| Formula | Symmetry | System | Theory | Remark | Result |
|---|---|---|---|---|---|
| a-SiO₂ with an OH site density of 4.1 sites/nm² | - | reaction [C5H15N2Si]* + Ru(tmm)(CO)3 → [C5H15N2Si]Ru(tmm)(CO)2* + CO (Ru(tmm)(CO)3 = tricarbonyl(trimethylenemethane)ruthenium) at a full inhibitor layer of tris(dimethylamino)(methyl)silane (bound by SiMe(NMe2)3 + H* → SiC5H15N2* + C2H7N; 1.4 per nm²), supercell area of 1.45 nm² | r²SCAN+rVV10 | an unconfirmed saddle; one patch of a glass that a learned potential made; the slab has a lower form | transition-state Ru–N distance (reacting atoms) 2.98 angstrom; transition-state Ru–C distance (reacting atoms) 2.72 angstrom |
| amorphous InGaZnO4 | - | Zn atom (bonded to 4 O; 3.71 Å from the defect) at interstitial H (charge -1; as a hydroxyl; nearest metals Zn at 2.3 Å, Ga at 2.4 Å, Zn at 2.6 Å, Ga at 2.7 Å and Zn at 2.7 Å) | r²SCAN | not checked against measurements; a learned potential made the glass; the structure isn't a minimum in HSE06; it may ionize in a larger cell; metals trap two of the electrons, and in HSE06 such forms are almost never as stable as charge +1; includes a lasting rearrangement of the glass; without the cell's charged background, about 0.2 eV higher per unit of positive charge; with the core hole its sign may differ | initial-state chemical shift of the Zn 1s binding energy from its mean in the defect-free film 0.41 eV; Zn 1s BE shift (initial state only, same atom, defective minus pristine) -0.03 eV |
| Ru | P63/mmc | Co migration by the vacancy mechanism, on Ru's site, paired with a vacancy of Ru | r²SCAN | - | Bader charge of Co in the lowest-energy configuration 0.22 e; local magnetic moment on Co in the most stable configuration 1.74 μ_B; relaxation volume in the lowest-energy state -6.1 Å3; minimum Co-Ru distance in the ground state 2.60 angstrom |
| elemental silicon-I | - | (v_Si–Hᵢ) defect complex, total magnetic moment 1 μB for q = 0 and 2 μB for q = -1 | HISS | the spin is unsure; the carrier changes its orbital on the way; such barriers missed their lab check, and real ones can be far lower | classical electron trapping barrier from configuration-coordinate potential energy curves, defect charge 0 before capture 0.04 eV |